Calculations on orthorhombic AgCo3 (space group Pmmm) (at the lattice parameters of FeCo3) with LDA yield a density of states within about 0.2 eV of the Fermi level of 0.941 states/eV per atom, a mean Fermi velocity of 3.208 10⁵ m/s, a spin polarisation near the Fermi level of -71.70 % and a largest spin moment on one atom of 1.598 μB.

Calculations on YGe2 (space group P6/mmm) with PBE yield a density of states within about 0.2 eV of the Fermi level of 0.460 states/eV per atom and a mean Fermi velocity of 7.061 10⁵ m/s.

With WC, we obtain for TaCrN2 (space group Imm2) (on the lattice of TaWN2) a density of states within about 0.2 eV of the Fermi level of 0.510 states/eV per atom, a mean Fermi velocity of 1.986 10⁵ m/s, a spin polarisation near the Fermi level of 80.79 % and a largest spin moment on one atom of 1.206 μB.

Calculations on trigonal TiNb2N3 (space group P-3m1) with LAK yield a density of states within about 0.2 eV of the Fermi level of 0.435 states/eV per atom.